La substituting for Cd in Cd2Zn3O5 (space group Imm2) (1 in 6) was studied in r2SCAN (remark: doubtful), where its substitution energy equals -4.5 eV.
Within MS1, a sheet of N2SI2 (space group P21/c) (1 layer) (remark: doubtful: it includes the strain energy of another functional's geometry) is found to have a formation enthalpy of 0.6 eV atom⁻¹.
Within rev-vdW-DF2, the (110) monoclinic AlInS<sub>2</sub> surface (space group C2/m, No. 12) (d<sub>slab</sub> = 15.2 Å) (remark: doubtful: it includes the strain energy of another functional's geometry) is found to have a specific surface energy of 0.6 J/m^2.
the (110) cubic AlNaCs<sub>2</sub>F<sub>6</sub> surface (d<sub>slab</sub> = 12.1 Å) was studied in r2SCAN, where its IP equals 7.4 eV.
Within PBEsol, the (100) tetragonal Ga<sub>4</sub>Cu<sub>4</sub>Sr surface (space group I4/m, No. 87) (d<sub>slab</sub> = 8.3 Å) is found to have a vacuum work function of 4.2 eV.
Within HSE06, orthorhombic Nb<sub>3</sub>NaO<sub>8</sub> (space group Pmmn, No. 59) is found to have a calculated largest energy gap near the Fermi level of 4.142 eV and a calculated ε(lowest unoccupied) − ε(highest occupied) of 4.142 eV.
A (001) film of NaSbS2 (about 11 Å thick, with Li for the outermost Na) was studied in HSEsol, where its calculated band gap equals 0.9 eV.
A sheet of MnS2 was studied in r2SCAN, where its electron affinity equals 5.4 eV.
trigonal NiCo<sub>2</sub>Hf<sub>3</sub>Si<sub>3</sub> (space group P3m1, No. 156) was studied in PBEsol, where its cell volume per atom equals 16 Å³/atom.
A neutral S vacancy (site 2 of 3) in Pb4S3Se (space group P2/m) (32-atom cell, from the pure elements) was studied in SevenNet-l3i5 (machine-learned potential) (remark: doubtful: it includes the strain energy of another functional's geometry), where its E<sub>form</sub> equals 2.0 eV.
Within PBEsol, ilmenite-type MgSnO3 (space group R-3) is found to have a cell volume per atom of 11 Å³/atom.
Mo substituting for Hf in Hf2NbPd9 (space group P4/mmm) (1 in 4) was studied in HSEsol, where its electronic density of states near the Fermi level (within about 0.4 eV) equals 0.248 states/eV per atom, its spin polarization near E<sub>F</sub> equals 57.97 %, its total spin magnetic moment of the cell equals 4.766 μ_B and its maximum site-projected spin moment equals 2.750 μ_B.